Computed values

Q: What does DD-RSH-CAM give for interstitial Co in monoclinic HfO2 (P21/c) (remark: this charge state isn't settled)?
A: The distance from the Co atom to its nearest neighbour, O (charge +5) is 1.82 Å, the distance from the Co atom to its nearest neighbour, O (charge +3) is 1.81 Å, the distance from the Co atom to its nearest neighbour, O (charge +2) is 1.93 Å, the distance from the Co atom to its nearest neighbour, O (charge +1) is 1.99 Å, the distance from the Co atom to its nearest neighbour, O (charge 0) is 1.95 Å and the distance from the Co atom to its nearest neighbour, O (charge -1) is 1.99 Å.

Task: estimate the scalar-relativistic r²SCAN result for a pair of neutral Ge and W atoms in vacuum (lowest-lying state found, classical elastic scattering, repulsive part of the interaction, Ge initially at rest, vs. W lab kinetic energy) (remark: not checked against measurements).
Answer: nuclear stopping cross section (at 353 eV) 657 eV Å², nuclear stopping cross section (at 1059 eV) 1260 eV Å², nuclear stopping cross section (at 3531 eV) 2390 eV Å² and nuclear stopping cross section (at 10594 eV) 4040 eV Å²

Q: What does DFT-LDA give for TiO₂ (anatase, 8 f.u.) with N on 1 of the O sites and 1 H in interstitial positions (most stable arrangement identified, cell fully relaxed at 0 GPa) (remark: the same calculation in r2SCAN+rVV10 missed its lab check; these methods wrongly put other TiO2 phases below rutile)?
A: The energy relative to the rutile phase is -43.1 meV per formula unit.

Task: estimate the LAK ΔSCF on r²SCAN geometries result for an O atom (neighbours Ga at 1.82 Å (which has 4 O), Zn at 1.92 Å (4 O), In at 2.05 Å (5 O)) in low-density amorphous InGaZnO₄ (4.75 g/cm³) (undefected host, quenched structure no. 3) (remark: not checked against measurements; a learned potential made the glass).
Answer: core-level O 1s binding-energy shift (relative to its element's mean in the defect-free film) -0.01 eV

Q: What does r²SCAN+rVV10//rev-vdW-DF2 give for iPr-dad adsorbed on Co/Si-terminated CoSi2(110) (iPr-dad: 1,4-diisopropyl-1,4-diazabutadiene) (remark: the same calculation in rev-vdW-DF2 missed its lab check)?
A: The adsorption energy (negative if bound) is -3.12 eV and the formation energy (against CH4(g), NH3(g) and H2(g)) is 6.28 eV.

Q: What does TASK on r²SCAN+rVV10 geometries give for a zero-bias MIM junction of FE Hf₀.₅Zr₀.₅O₂(001) (Pca2_1) with W(110) on both sides (8 cation layers thick, ordered alloy, bcc W strained to match the film, abrupt interfaces, single domain, polarization relative to cubic fluorite, 1/2 extra N per outermost cation at the top interface, P pointing toward that interface) (remark: the same calculation in HSE06 missed its lab check)?
A: The electron barrier (interface that the polarization points away from) is 1.93 eV, the electron barrier (interface that the polarization points toward) is 2.21 eV, the hole barrier (interface that the polarization points away from) is 3.41 eV and the hole barrier (interface that the polarization points toward) is 3.14 eV.

Task: estimate the rev-vdW-DF2 result for a 2-atom Mn cluster on graphene (lowest form found, unreacted with the surface) (remark: the same calculation in r2SCAN+rVV10 missed its lab check).
Answer: binding energy per atom against isolated adatoms (positive if bound) 0.64 eV, energy to detach one atom as an isolated adatom 1.28 eV and binding energy per atom against free atoms (positive if bound) 0.84 eV

Task: estimate the RPBE//r²SCAN+rVV10 result for the reaction SiH4(g) → SiH3* + H* (dissociative adsorption) at the two atoms of one dimer (bare As and bare As) on bare GaAs (001) slab with a c(4×4)β surface reconstruction (middle dimer in its block, cell area 1.28 nm²) (remark: r2SCAN+rVV10 missed its lab check on barriers; other bonds change too).
Answer: reverse barrier 0.59 eV

Task: estimate the rev-vdW-DF2 result for Pt5P2 (C2/c).
Answer: volume 15.6 Å³/atom

Q: What does PBEsol on HSE06 geometries give for the Cl_N defect in wurtzite AlN (P6₃mc) (charge -1, spin 1/2, about Cs symmetry, nucleus: Cl with 4 Al at 2.10 to 2.36 Å, part of the defect, 2.31 Å from the atom with the most spin)?
A: The net spin on the atom (in its Voronoi cell) is 0.072 electrons.

Q: What does LDA on r²SCAN+rVV10 geometries give for an unsupported 5-cation-layer ZrO₂ (101) slab cleaved from the tetragonal P42/nmc phase (indexing cell 3.6 Å × 3.6 Å × 5.2 Å, H₂O uptake of 1 per 45 Å² per side) (remark: not checked against measurements)?
A: The energy relative to the bulk monoclinic (P21/c) phase and free H2O at 0 K is 262.0 meV per cation and the energy of the crystal that it was cut from relative to the bulk monoclinic (P21/c) phase is 54.7 meV per cation.

Task: estimate the r²SCAN+rVV10 result for an unsupported (011) nanosheet comprising 8 cationic layers of orthorhombic Pca21-Hf₀.₅Zr₀.₅O₂ (polar axis c, Hf and Zr in alternate planes, at -1.5% biaxial strain, with 1 × (OH⁻ added on the positive face and H⁺ added on the negative face) per 36 Å² cell) (remark: the same calculation in HSE06 missed its lab check; sensitive to the arrangement of H; the k-mesh can miss a band edge).
Answer: ionisation energy (from the bulk band edge, polarization's positive face) 7.24 eV and ionisation energy (from the bulk band edge, polarization's negative face) 6.31 eV